Crystal, Case, Method, Remark, Result
the reaction MoH(Cp)* → Mo(Cp)* + H* on Mo(110), -, harmonic transition-state theory on optB88-vdW//rev-vdW-DF2, the same calculation in rev-vdW-DF2 missed its lab check on barriers, "log10(kf/s⁻¹) at 200 °C 9.4; log10(kf/s⁻¹) at 300 °C 10.1; log10(kf/s⁻¹) at 400 °C 10.5; log10 of the reverse rate constant in s⁻¹ at 300 °C, per site at unit coverages 10.7"
gas-phase reaction SiEtF3 → SiF3 + Et, -, r2SCAN-D4//PBE0-D3(BJ), -, bond dissociation enthalpy at 298 K 375.0 kJ mol⁻¹
a-InGaZnO4 obtained at a quenching rate of 3 K ps⁻¹, "Ga atom (bonded to 5 O; 3.26 Å from the defect) at an O vacancy holding two H (charge 0; as two H on metals; the missing O was bonded to 2 In, 1 Ga and 1 Zn; nearest metals Ga at 1.7 Å, Zn at 2.0 Å, In at 2.2 Å, In at 2.6 Å and Zn at 3.3 Å)", r2SCAN, not checked against measurements; a learned potential made the glass; with the core hole its sign may differ, "initial-state Ga 1s core-level shift (CLS) from the mean Ga binding energy in the defect-free film 0.19 eV; Ga 1s binding energy shift without final-state effects, relative to the same atom in the absence of the defect -0.12 eV"
interstitial hydrogen in amorphous gallium zinc oxide (Ga:Zn = 2:1), -, HSE06, "a learned potential made the glass; not checked against measurements; leaves out levels buried in the valence band; some of its traps are shallow in r2SCAN, and may ionise in a larger cell", "standard deviation over sites of the filled Kohn-Sham defect level (charge -1, as a hydroxyl beside two trapped electrons) 0.46 eV"